Calculated properties

Ni2O6SbSc (No. 146), double counting: following, bands: r2scan, kelvin: 600 by r2SCAN+DMFT at 600 K with no U on the anions, paramagnetic -> paramagnet's gap by DMFT 2.4 eV, paramagnet's largest lasting local moment along one axis by DMFT 1.83 μB, largest instantaneous local moment along one axis by DMFT 1.882 μB
AlN2Ti (No. 123), double counting: fixed, bands: pbesol, kelvin: 600 by PBEsol+DMFT at 600 K with a fixed double counting, paramagnetic -> paramagnet's gap by DMFT 0.0 eV, mass enhancement by DMFT 1.25, electronic heat capacity coefficient γ by DMFT, per formula unit 3.1 mJ/(mol K²), paramagnet's largest lasting local moment along one axis by DMFT 0.13 μB, largest instantaneous local moment along one axis by DMFT 1.45 μB
C4MoTa4 (No. 87) by r2SCAN+DMFT at 600 K with a fixed double counting, paramagnetic -> paramagnet's gap by DMFT 0.0 eV, mass enhancement by DMFT 1.05, electronic heat capacity coefficient γ by DMFT, per formula unit 5.5 mJ/(mol K²), instantaneous local moment by DMFT 1.725 μB, lasting local moment by DMFT 0.10 μB
Co2Sn2Th (No. 129) by PBEsol+DMFT at 600 K with a fixed double counting, paramagnetic -> paramagnet's gap by DMFT 0.0 eV, mass enhancement by DMFT 1.50, electronic heat capacity coefficient γ by DMFT, per formula unit 21.7 mJ/(mol K²), largest instantaneous local moment along one axis by DMFT 1.47 μB, paramagnet's largest lasting local moment along one axis by DMFT 0.50 μB
Fe5O16P4 (No. 2), double counting: fixed, bands: pbesol, kelvin: 600 by PBEsol+DMFT at 600 K with a fixed double counting, paramagnetic -> paramagnet's gap by DMFT 0.5 eV, paramagnet's largest lasting local moment along one axis by DMFT 4.27 μB, largest instantaneous local moment along one axis by DMFT 4.32 μB
Fe8Co2Ge (C2/m), u: 6.6, double counting: fixed, bands: pbesol, kelvin: 600 by PBEsol+DMFT at 600 K with U = 6.6 eV and a fixed double counting, paramagnetic -> paramagnet's gap by DMFT 0.0 eV, paramagnet's largest lasting local moment along one axis by DMFT 2.23 μB, largest instantaneous local moment along one axis by DMFT 2.57 μB
Al8Mn4Pr (No. 139) by PBEsol+DMFT at 600 K with a fixed double counting, paramagnetic (remark: 4f levels left out; 4f moments left out) -> paramagnet's gap by DMFT 0.0 eV, largest instantaneous local moment along one axis by DMFT 2.75 μB, paramagnet's largest lasting local moment along one axis by DMFT 2.16 μB
Fe4AlGe (P3m1), double counting: fixed, bands: r2scan, kelvin: 600 by r2SCAN+DMFT at 600 K with a fixed double counting, paramagnetic -> paramagnet's gap by DMFT 0.0 eV, paramagnet's largest lasting local moment along one axis by DMFT 2.30 μB, largest instantaneous local moment along one axis by DMFT 2.62 μB